Computed values

PBEsol (partly with r2SCAN force constants) + T-matrix and Boltzmann transport predicts that a Bi_Si center in 4H-silicon carbide (4H, hexagonal silicon site, +1 charge state, electron-phonon scattering neglected, isotropic average) (remark: the same calculation in r2SCAN missed its lab check on dopants that give free carriers; the defect's scattering is probably a little low; from a small supercell, whose images affect the defect strongly) has a defect concentration n_d that lowers κ_L by 10% at 300 K of 8.4e+17 per cm³ and a defect concentration n_d that lowers κ_L by 50% at 300 K of 2.7e+19 per cm³. HSE06 (partly with r2SCAN force constants) + T-matrix and Boltzmann transport gives a H_As center in zinc-blende gallium arsenide (charge state +2, off-center H, free-carrier scattering neglected) (remark: the same calculation in r2SCAN missed its lab check on dopants that give free carriers; the defect's scattering is probably a little low; rough, as an atom is too loosely held to be harmonic) a defect concentration n_d that lowers κ_L by 10% at 300 K of 2.4e+18 per cm³ and a defect concentration n_d that lowers κ_L by 50% at 300 K of 3.5e+19 per cm³. PBEsol (partly with r2SCAN force constants) + T-matrix and Boltzmann transport predicts that Ta on Sn's site in rutile SnO2 (P42/mnm) (charge +1, no free-carrier scattering, averaged over directions) (remark: the same calculation in r2SCAN missed its lab check on dopants that give free carriers; the defect's scattering is probably a little low) has a defect concentration n_d that lowers κ_L by 10% at 300 K of 3.7e+19 per cm³ and a defect concentration n_d that lowers κ_L by 50% at 300 K of 6.3e+20 per cm³. HSE06 (partly with r2SCAN force constants) + T-matrix and Boltzmann transport predicts that a Se_C center in diamond (carbon) (charge state q = 0) (remark: the same calculation in r2SCAN missed its lab check; from a small supercell, whose images affect the defect strongly; rough, as an atom is too loosely held to be harmonic; rough, as it relaxed to another structure than r2SCAN's; that move may be an artifact of one k-point; rough, as its distortion may be an artifact of one k-point) has a defect concentration n_d that lowers κ_L by 10% at 300 K of 6.4e+17 per cm³ and a defect concentration n_d that lowers κ_L by 50% at 300 K of 8e+18 per cm³. r2SCAN + T-matrix and Boltzmann transport predicts that a K_Ga center in wurtzite gallium nitride (P6_3mc) (charge state -2, free-carrier scattering neglected, directionally averaged) (remark: this method missed its lab check on dopants that give free carriers; the defect's scattering is probably a little low) has a defect concentration n_d that lowers κ_L by 10% at 300 K of 3.9e+18 per cm³ and a defect concentration n_d that lowers κ_L by 50% at 300 K of 5.5e+19 per cm³. r2SCAN + T-matrix and Boltzmann transport predicts that a Mo_Al center in corundum (aluminum oxide) (zero charge, 3 unpaired e⁻, directional avg.) (remark: this method missed its lab check; leaves out scattering by the defect's spin or reorientation) has a defect concentration n_d that lowers κ_L by 10% at 300 K of 3e+19 per cm³ and a defect concentration n_d that lowers κ_L by 50% at 300 K of 5.5e+20 per cm³. r2SCAN + T-matrix and Boltzmann transport predicts that a Ca_Zn center in rhombohedral ZnInGaO4 (indium gallium zinc oxide) (R3m) (charge-neutral defect, ordered configuration, averaged over crystal directions) (remark: this method missed its lab check; the real, disordered material conducts heat much less well) has a defect concentration n_d that lowers κ_L by 10% at 300 K of 9.8e+19 per cm³.